DFT results

crystal & case & method & remark & result \\
\hline
amorphous In-Ga-Zn-O (In:Ga:Zn = 1:2:1) & Zn atom (bonded to 4 O; 3.41 Å from the defect) at an O vacancy holding two H (charge 0; as two H on metals; the missing O was bonded to 2 In, 1 Ga and 1 Zn; nearest metals Zn at 2.1 Å, In at 2.2 Å, Ga at 2.3 Å, In at 2.4 Å and In at 3.3 Å) & HSE06 on r2SCAN geometries & such values missed their lab check; a learned potential made the glass & C_Q(⁶⁷Zn) 15.9 MHz \\
amorphous Ga-Zn oxide (Ga:Zn = 1:2) & Zn atom (bonded to 4 O; 3.72 Å from the defect) (the lower in coupling of 2 such) at interstitial H (charge -1; as a hydroxyl; nearest metals Ga at 2.3 Å, Ga at 2.5 Å, Ga at 2.5 Å, Zn at 3.0 Å and Zn at 3.5 Å) & LAK on r2SCAN geometries & such values missed their lab check; a learned potential made the glass; metals trap two of the electrons, and in HSE06 such forms are almost never as stable as charge +1 & C_Q(⁶⁷Zn) -10.7 MHz \\
amorphous In-Ga-Zn-O (In:Ga:Zn = 1:3:6) & Zn atom (bonded to 3 O; to 4 O without the defect; 3.00 Å from the defect) at interstitial H (charge -1; as a hydroxyl; nearest metals Zn at 2.5 Å, Ga at 2.5 Å, Zn at 2.5 Å, Ga at 2.7 Å and Zn at 3.0 Å) & LAK on r2SCAN geometries & such values missed their lab check; a learned potential made the glass; metals trap two of the electrons, and in HSE06 such forms are almost never as stable as charge +1; includes a lasting rearrangement of the glass & C_Q(⁶⁷Zn) 30.5 MHz \\
amorphous ternary oxide containing gallium and zinc in a mole ratio of 2 to 1 & Zn atom (bonded to 4 O; 3.69 Å from the defect) at an O vacancy (charge +2; the missing O was bonded to 2 Ga and 2 Zn; nearest metals Ga at 2.1 Å, Zn at 2.2 Å, Ga at 2.4 Å, Ga at 3.5 Å and Zn at 3.5 Å) & LAK on r2SCAN geometries & such values missed their lab check; a learned potential made the glass; includes a lasting rearrangement of the glass & C_Q(⁶⁷Zn) 14.7 MHz \\
amorphous In-Zn oxide (In:Zn = 1:2) & Zn atom (bonded to 4 O; 2.50 Å from the defect) at interstitial H (charge +1; as a hydroxyl; nearest metals Zn at 2.3 Å, Zn at 2.5 Å, In at 2.7 Å, In at 2.7 Å and In at 2.7 Å) & HSE06 on r2SCAN geometries & such values missed their lab check; a learned potential made the glass & C_Q(⁶⁷Zn) -11.1 MHz \\
amorphous Ga-Zn oxide (Ga:Zn = 1:5) & Zn atom (bonded to 4 O; 3.62 Å from the defect) at interstitial H (charge -1; as a hydroxyl; nearest metals Zn at 2.3 Å, Zn at 2.3 Å, Ga at 2.4 Å, Zn at 2.4 Å and Zn at 2.6 Å) & LAK on r2SCAN geometries & such values missed their lab check; a learned potential made the glass; it may ionize in a larger cell; metals trap two of the electrons, and in HSE06 such forms are almost never as stable as charge +1 & C_Q(⁶⁷Zn) 23.4 MHz \\
amorphous In-Ga-Zn-O (In:Ga:Zn = 1:4:1) & Zn atom (bonded to 4 O at 1.91 to 1.98 Å), melt-quench model no. 7, without defects & LAK on r2SCAN geometries & such values missed their lab check; a learned potential made the glass & C_Q(⁶⁷Zn) 17.1 MHz \\
amorphous ternary oxide containing indium and zinc in a mole ratio of 1 to 3 & Zn atom (bonded to 4 O at 1.87 to 2.09 Å), melt-quench model no. 6, without defects & r2SCAN with semicore states & such values missed their lab check; a learned potential made the glass & C_Q(⁶⁷Zn) -23.8 MHz \\
amorphous ternary oxide containing gallium and zinc in a mole ratio of 1 to 1 & Zn atom (bonded to 4 O; 3.93 Å from the defect) at an O vacancy (charge +2; the missing O was bonded to 1 Ga and 2 Zn; nearest metals Ga at 2.3 Å, Zn at 2.4 Å, Zn at 2.9 Å, Ga at 2.9 Å and Ga at 3.1 Å) & r2SCAN meta-GGA & such values missed their lab check; a learned potential made the glass & C_Q(⁶⁷Zn) -31.0 MHz; EFG asymmetry parameter η 0.35 \\
amorphous In-Zn oxide (In:Zn = 1:5) & Zn atom (bonded to 4 O; 2.44 Å from the defect) at interstitial H (charge +1; as a hydroxyl; nearest metals Zn at 2.2 Å, Zn at 2.4 Å, Zn at 2.4 Å, Zn at 2.7 Å and In at 2.7 Å) & HSE06 on r2SCAN geometries & such values missed their lab check; a learned potential made the glass; includes a lasting rearrangement of the glass & C_Q(⁶⁷Zn) -15.3 MHz \\
amorphous In-Ga-Zn-O (In:Ga:Zn = 1:1:2) & Zn atom (bonded to 4 O; 2.59 Å from the defect) at interstitial H (charge -1; as a hydroxyl; nearest metals Zn at 2.5 Å, Zn at 2.6 Å, Ga at 2.7 Å, In at 2.9 Å and Zn at 3.0 Å) & r2SCAN meta-GGA & such values missed their lab check; a learned potential made the glass; metals trap two of the electrons, and in HSE06 such forms are almost never as stable as charge +1; includes a lasting rearrangement of the glass & C_Q(⁶⁷Zn) 10.9 MHz; EFG asymmetry parameter η 0.40 \\
amorphous ternary oxide containing indium and zinc in a mole ratio of 5 to 1 & Zn atom (bonded to 4 O; 2.97 Å from the defect) at an O vacancy holding two H (charge 0; as two H on metals; the missing O was bonded to 2 In and 1 Zn; nearest metals Zn at 2.0 Å, In at 2.2 Å, In at 2.5 Å, Zn at 2.7 Å and In at 3.5 Å) & HSE06 on r2SCAN geometries & such values missed their lab check; a learned potential made the glass; includes a lasting rearrangement of the glass & C_Q(⁶⁷Zn) -21.2 MHz \\
amorphous In-Ga-Zn-O (In:Ga:Zn = 3:2:1) & Zn atom (bonded to 4 O at 1.90 to 2.03 Å), melt-quench model no. 8, without defects & LAK on r2SCAN geometries & such values missed their lab check; a learned potential made the glass & C_Q(⁶⁷Zn) -22.2 MHz \\
amorphous In-Ga-Zn-O (In:Ga:Zn = 3:1:2) & Zn atom (bonded to 4 O; 4.00 Å from the defect) at an O vacancy (charge 0; the missing O was bonded to 2 In, 1 Ga and 1 Zn; nearest metals In at 1.7 Å, Ga at 1.8 Å, In at 2.7 Å, Zn at 2.7 Å and Ga at 3.6 Å) & LAK on r2SCAN geometries & such values missed their lab check; a learned potential made the glass & C_Q(⁶⁷Zn) -14.0 MHz \\